Calculated properties

PBEsol predicts that ordered In₀.₄Ga₀.₄Al₀.₂P in C2 (ordered, space group C2) (remark: doubtful: it relaxed to a cell whose proportions differ from the given one's by over 8%) has an electron effective mass of 0.15 electron masses. PBE predicts that ScAlSi2O7 in C2 has an electron effective mass of 1.81 electron masses. MS2 predicts that cadmium telluride (CdTe) has an electron effective mass of 0.08 electron masses. In the lab, it shows an electron mass of 0.1 m_e (zincblende, 300 K). PBEsol gives Pb2Zn2Se3Te in Pm an electron effective mass of 0.22 electron masses. GFN1-xTB (tight binding) gives GeSi5N8 in Pm an electron effective mass of 0.89 electron masses. r2SCAN gives Te₃MoO₁₂ in P4 (with the lattice vectors of W₃MoO₁₂) an electron effective mass of 0.70 electron masses. r2SCAN predicts that Mg₄Zn₃O₇ in R-3m (+2.4% biaxial strain in (0001), no Poisson relaxation) has an electron effective mass of 0.36 electron masses. PBEsol predicts that ordered PbHf₀.₅Zr₀.₅O₃ in P4/mmm (at 2 GPa) (remark: doubtful) has an electron effective mass of 0.26 electron masses. PBEsol predicts that Mg3ZnO4 in P3m1 (+3% biaxial strain in the (11-20) plane) has an electron effective mass of 0.29 electron masses. PBEsol predicts that Al2TiO5 in Cmc21 (+3% uniaxial strain along [010]) (remark: doubtful) has an electron effective mass of 4.38 electron masses. PBEsol gives a sheet of Bi2STe2 an electron effective mass of 0.10 electron masses. PBE predicts that ordered Ca₀.₅Sr₀.₅SnO₃ in P4/mmm has an electron effective mass of 0.20 electron masses.